DFT results

- Fe2B in I4/mcm, (101) surface, 6.4 Å film: r²SCAN (remark: doubtful: it includes the strain energy of another functional's geometry) surface energy 2.59 J/m2
- L10 AuCu in P4/mmm, (110) surface, 6.0 Å film: RPBE (remark: doubtful: it includes the strain energy of another functional's geometry) surface energy 1.19 J/m2
- Al2BAs3 in P3m1, no. 156, (11-20) face, 5.8 Å film: PW91 (remark: doubtful: it includes the strain energy of another functional's geometry) surface energy 0.58 J/m2
- TiS in P-6m2, (11-20) surface, 8.0 Å film: MACE-MPA-0 (machine-learned potential) surface energy 1.37 J/m2